First-principles data

| Crystal | Case | Functional | Mass-weighted displacement ΔQ between the charge states (0/-1) [amu^½ Å] | Largest displacement of an atom between the charge states (0/-1) [Å] |
|---|---|---|---|---|
| baddeleyite-type hafnium dioxide | Os substitutional on Hf, M_tot = 2 μ_B at q = 0, M_tot = 1 μ_B at q = -1 | HISS | 1.55 | 0.13 |